Simulation summary

At the r2SCAN+rVV10 level, MoOCl4 adsorbed on a full inhibitor layer of acetic acid (bound by AcOH → C2H3O* + O* + ½ H2; 3.9 per nm²), less one molecule per cell, on clean Mo(110) surface (supercell area of 1.54 nm²) shows a d_min(Cl_molecule–Mo_surface) of 2.48 Å, a d_min(O_molecule–Mo_surface) of 2.05 Å, a height of the precursor Mo atom above the topmost heavy atom of the undisturbed layer of -0.2 Å and a net charge of the adsorbed molecule by Bader charge analysis of -1.48 e.
According to ωB97M-V//ωB97X-D3(BJ), the gas-phase ion-pair formation e⁻ + SbCl2(NMe2) → SbCl2⁻ + NMe2⁺ + e⁻ (remark: not checked against measurements; a ground state's spin is unsure; the ion is taken intact, though it has a lower isomer) has a thermochemical onset at 0 K of 9.30 eV.
According to r²SCAN, an additional Ga atom in phosphosilicate glass (PSG) containing one P atom for every eight Si atoms (charge 0 e, most stable site in each amorphous cell, cell-averaged) (remark: the glass is a bond-switching model) has a net atomic charge of Ga from Bader analysis of 1.35 e and a total spin moment of the cell of 1 μB.
According to dielectric-dependent range-separated hybrid r2SCAN, Co substituting for S in free-standing monolayer 2H-WS2 (remark: such values missed their lab check) has a (0/1+) level relative to the valence band maximum of 0.99 eV, a donor ionization energy (0/1+) of 1.93 eV, an absolute (+1/0) transition level (vacuum level = 0) of -5.44 eV, an acceptor ionization energy (1-/0) of 2.38 eV, a (1-/0) level's depth below the conduction band minimum of 0.55 eV and an absolute (0/-1) transition level (vacuum level = 0) of -4.06 eV.
According to r2SCAN+rVV10, dual cation-doped m-HfO2 (P21/c) with Gd on 3.12% and Sc on 3.12% of cation sites and charge-compensating vacancies on 1.56% of O sites (zero pressure, one Hf30GdScO63 SQS) (remark: not checked against measurements) has a relative energy (polar Pca2_1 phase = 0) of -38.8 meV per formula unit.
At the rev-vdW-DF2 level, the Ru(C6H4F3S)(C5H5) crystal (crystal of discrete molecules packed in P-1, 2 f.u. in the primitive cell) shows a density of 2.012 g/cm3 and a wavenumber of the lowest-lying optical phonon at the Brillouin zone center of 26 1/cm.
According to RPBE on PBEsol geometries, Cl interstitial at the 1/2⟨111⟩ 71° mixed dislocation in W (space group Im-3m) (b = 1/2⟨111⟩, ξ ∥ ⟨111⟩, (110) glide plane, defect repeated periodically every 8.2 Å along the line) (remark: the same calculation in r2SCAN missed its lab check) has a defect–dislocation interaction energy, with attraction counted as positive of 5.87 eV.
According to rev-vdW-DF2, CH3CH2CHC adsorbed on Si-terminated t-WSi2(112) has a Bader charge on the adsorbate (net) of -1.56 e, an adsorption-induced work function shift Δφ for a surface area of 1.24 nm² per adsorbate of -0.49 eV and a harmonic ν_max of the adsorbate of 3003 1/cm.
According to ωB97M-V//PBE0-D3(BJ), the gas-phase reaction TiH4 + H2O → TiH3(OH) + H2 (remark: not checked against measurements; the reactants first form a complex; the barrier from the reactants' complex may be much higher) has a H_TS − ΣH(separated reactants) at 298 K, one step of -50.0 kJ mol⁻¹, a single-step Gibbs energy of the transition state relative to separated reactants at 298 K and 1 bar of -13 kJ mol⁻¹, a single-step Gibbs energy of the transition state relative to separated reactants at 500 K and 1 bar of 12 kJ mol⁻¹ and a single-step Gibbs energy of the transition state relative to separated reactants at 700 K and 1 bar of 37 kJ mol⁻¹.
At the rev-vdW-DF2 on r2SCAN+rVV10 geometries level, one H2O molecule in Si32C16O48H32 supercell representing OSG (SiCOH) with one CH2 bridge per three oxygen bridges (diffusion bottleneck of a single cell, in an Si9C1O8 ring, centered 2.16 Å from the closest atom of the guest-free glass, closest contact d(H–O) = 1.68 Å) (remark: not checked against measurements; the glass is a bond-switching model) shows an E_TS − E_gas for permeation (TS: highest point of the easiest path through the glass, gas: free-gas reference state) of 0.42 eV and a diffusion barrier (highest point on the lowest-barrier path through the glass, relative to the lowest-energy site) of 0.93 eV.
According to r2SCAN+rVV10, vacancy-compensated Be-doped Pca2₁ Hf0.5Zr0.5O2, Be on 3.12% of cation sites and vacancies on 1.56% of O sites ((001) thin film under +2% epitaxial strain, equal biaxial, one Zr16Hf15BeO63 SQS supercell, single-domain, Cartesian 1 along the longest lattice vector of the polar cell, 3 along +P with fluorite as the zero of polarization) (remark: not checked against measurements) has an elastic tensor component C44 of 81 GPa, an elastic tensor component C55 of 65 GPa and an elastic tensor component C66 of 96 GPa.
According to HSE06 on r2SCAN geometries, an O atom (bonded to 4 Ga at 1.89 to 2.24 Å) in amorphous-phase Ga2O3 (quenched, defect-free, sample ID 4) (remark: such values missed their lab check; a learned potential made the glass) has a C_Q(¹⁷O) of 2.80 MHz.
At the DD-RSH-CAM level, Mn_i in ZrO2 (space group Pca21) (remark: a lower state may be missing; less sure for a partly filled d or f shell; a charge may not be stable; this method missed its lab check) shows a (0/1+) level relative to the valence band maximum of 5.31 eV, a donor ionization energy (0/1+) of 1.16 eV, an acceptor ionization energy (1-/0) of 5.46 eV, a (1-/0) level's depth below the conduction band minimum of 1.01 eV, a (2-/1-) level relative to the valence band maximum of 5.79 eV and a (2-/1-) level's depth below the conduction band minimum of 0.68 eV.
At the ωB97M-V//ωB97X-D3(BJ) level, the gas-phase dissociation MoH2F2⁺ (rearranged) → MoHF2⁺ + H (remark: not checked against measurements) shows a dissociation energy D_0 of 2.73 eV.
At the PBEsol on rescaled r2SCAN geometries level, a free-standing 1.75 nm thick (110) film of Rh (space group Fm-3m) (13 atomic layers, 300 K, current along [1-10]) (remark: not checked against measurements; functionals differ widely on its moments) shows a Sharvin conductance per unit width with E_F shifted by -0.2 eV of 37.1 G₀/nm, a Sharvin conductance per unit width with E_F shifted by -0.1 eV of 38.6 G₀/nm, a Sharvin conductance per unit width with E_F shifted by +0.1 eV of 38.1 G₀/nm and a Sharvin conductance per unit width with E_F shifted by +0.2 eV of 41.2 G₀/nm.
According to CCSD(T)//ωB97X-D3(BJ), the vapor-phase conversion of RhCl(CO)2 into RhH(CH3O)Cl(CO)2 via CH3OH oxidative addition (remark: the same calculation in ωB97M-V missed its lab check on transition metals' reaction enthalpies) has a H(products) − H(reactants) at 298 K of 30.3 kJ mol⁻¹.
According to r²SCAN, the C_O-Si_Hf complex in ordered Hf0.5Zr0.5O2 (space group Pc) (polar orthorhombic phase, Hf and Zr in alternate (001) planes, charge +4, at a 4-fold site of O, C1 symmetry, local vibrational mode: the 4th highest of 5) (remark: its lab check passed, but had no case like this) has a ¹²C→¹³C isotope shift of the harmonic frequency for the defect's C atom of -2.9 1/cm and a change in harmonic wavenumber when the defect's silicon-28 atom is replaced by silicon-30 of -6.8 1/cm.
According to r²SCAN, an O atom (bonded to 1 In and 3 Zn; 3.99 Å from the defect) at interstitial H (charge +1; as a hydroxyl; nearest metals Zn at 2.3 Å, Ga at 2.4 Å, Zn at 2.4 Å, In at 2.6 Å and Zn at 2.7 Å) in a-InGaZnO4 model prepared by cooling at 3 K/ps (remark: such values missed their lab check; a learned potential made the glass; the sign means little, as η is near 1) has a C_Q(¹⁷O) of 2.39 MHz and an electric field gradient asymmetry parameter of 0.97.
According to transition-state theory on ωB97M(2)//ωB97M-V with Lindemann falloff, the gas-phase reaction Sc(acac)3 → Sc(acac)2(CH3) + CH3C(O)CHCO (acac: acetylacetonate) (remark: the same calculation in ωB97M-V missed its lab check on main-group rates; the saddle lies below the separated products; a bond opens before this saddle, over an unknown barrier) has a log10(k_max / s⁻¹) at 300 °C in 100 Pa N2, with k_max an upper bound on the rate constant of -14.0.
At the harmonic transition-state theory on r2SCAN+rVV10//rev-vdW-DF2 level, *CHCHCCHCHC → *CCHCHCCHC + *H over Co(0001) (remark: the same calculation in rev-vdW-DF2 missed its lab check on barriers; its magnetic state may differ from rev-vdW-DF2's) shows a log₁₀ of the forward rate constant k_f (s⁻¹) at 200 °C of 6.1, a log₁₀ of the forward rate constant k_f (s⁻¹) at 300 °C of 7.3, a log₁₀ of the forward rate constant k_f (s⁻¹) at 400 °C of 8.2 and a log10 of the reverse rate coefficient in s⁻¹ per surface site at 300 °C, for unit coverages of the reacting species of 8.3.
At the PBE0-D3(BJ)/SMD//B3LYP-D4 level, the Si–O bond-breaking reaction of water with Si(OSiH3)(OH)2-OSiH3 (a cluster mimicking SiO2) promoted by H2PO4⁻(aq) (microsolvated by 3 extra waters, 1 mol/L etchant, associative route) (remark: this method missed its lab check; in ωB97M-V/SMD it lies below a neighboring minimum, so is no barrier from that side) shows a relative Gibbs energy of TS2 (hydrogen transfer, 25 °C, separated reactants as zero) of 51.8 kJ mol⁻¹.
According to r²SCAN, an O vacancy with added S near the interface of amorphous SiO2 on amorphous InGaZnO4 (model 2) (3.2 Å into the amorphous InGaZnO4 from interface 1) (remark: one site in one model; a nearby site is lower; a lower state of another sort isn't counted; a lower structure may be missing; not checked against measurements) has a binding energy of S relative to a free S atom (positive if bound), Fermi level at the VBM of amorphous InGaZnO4 of 2.36 eV and an energy released on binding a free S atom, with the Fermi level at mid-gap of amorphous InGaZnO4 of 3.87 eV.
According to HSE, Be on B's site in BN (space group F-43m) (charge -1) has a direction-independent on-site spring constant k of beryllium of 24.6 eV/Å².
At the r2SCAN+rVV10 level, wurtzite AlN with La on 8.33% of the cation sites (stress-free, one quasi-random Al44La4N48 cell) shows a mean net Bader charge of Al of 2.49 e, a mean net Bader charge of La of 1.81 e and a mean net Bader charge of N of -2.43 e.